Compound; Symmetry; Case; Theory; Result
Gd1 H6 K2 Li1; #225; (111) surface plane; r2SCAN+rVV10; surface energy 0.22 J/m²
Co1 Ge3; #64; (100) surface plane, slab: large; learned potential, on a structure that it relaxed and DFT didn't; "adsorption energy of H by a learned potential, on a structure that it relaxed and DFT didn't 0.14 eV; adsorption energy of S by a learned potential, on a structure that it relaxed and DFT didn't -0.79 eV; adsorption energy of H less that of S by a learned potential, on a structure that it relaxed and DFT didn't 0.93 eV"